Calculations on c-CH2CH2CH2CH2CH2CH/Mo(110) with rev-vdW-DF2 yield a net Bader charge of the adsorbate of -0.45 e, an adsorption-induced work function change at a coverage of one adsorbate per 1.12 nm² of -0.69 eV and a highest harmonic vibrational frequency of the adsorbate of 2971 cm-1.

With r2SCAN+rVV10, we obtain for PCl3 adsorbed on α-quartz SiO2(0001) with 9.7 × 10¹⁴ geminal silanols per cm² (molecular adsorbate, areal density 0.70 nm⁻²) a net Bader charge of the adsorbate of 0.00 e and a vacuum energy level shift on adsorption of 0.05 eV.

With r2SCAN+rVV10, we obtain for AlMe2(OiPr) adsorbed on bare Ir(111) (coverage 0.98 per nm², intact) (remark: partly dissociated, with a bond stretched by over 18%) a net Bader charge of the adsorbate of 0.65 e and a ΔΦ_ads of -1.07 eV.

Calculations on SiMe3(NHSiMe3) adsorbed on bare TiN(100) (molecular adsorbate, areal density 0.86 nm⁻²) with r2SCAN+rVV10 yield a net Bader charge of the adsorbate of -0.10 e and a ΔΦ_ads of -0.38 eV.

With r2SCAN+rVV10, we obtain for SiMe3(NEt2) adsorbed on Ru(0001), with a full layer of H in fcc hollows (molecular adsorbate, areal density 0.99 nm⁻²) (remark: at best metastable, as a reacted form is lower in r2SCAN+rVV10) a net Bader charge of the adsorbate of 0.06 e and a ΔΦ_ads of -0.46 eV.

Calculations on CHCHCHC(CH)CHC adsorbed on Rh(111) with a precoverage of 4.0 CO nm⁻² (A = 1.01 nm²) with rev-vdW-DF2 yield a net Bader charge of the adsorbate of -0.49 e, a work-function difference between the surface with and without the adsorbate of -0.97 eV and a highest harmonic vibrational frequency of the adsorbate of 3062 cm-1.

With r2SCAN+rVV10, we obtain for Si2H6/Si(100)-(2×1)-H (one H bonded to each dimer atom) (molecular adsorbate, areal density 0.85 nm⁻²) (remark: some Bader basins are ill defined) a net Bader charge of the adsorbate of -0.02 e.

With r2SCAN+rVV10, we obtain for Pt(MeCp)Me3 adsorbed on bare Ge(100), with buckled dimers (p(2×2)) (coverage 0.78 per nm², intact) (remark: partly dissociated, with a bond stretched by over 18%; at best metastable, as a reacted form is lower in r2SCAN+rVV10) a net Bader charge of the adsorbate of -0.35 e and a vacuum energy level shift on adsorption of -0.54 eV.

With r2SCAN+rVV10, we obtain for atomic F adsorbed on fluorinated monoclinic HfO2(001), with 7.6 bridging F per nm² (areal density of adsorbates: 0.95 nm⁻²) (remark: one of several forms of this termination; the surface is metastable, as it has a lower form) a net Bader charge of the adsorbate of -0.67 e, a vacuum energy level shift on adsorption of 0.37 eV and an absolute Hirshfeld spin moment of the adsorbate of 0.07 μB.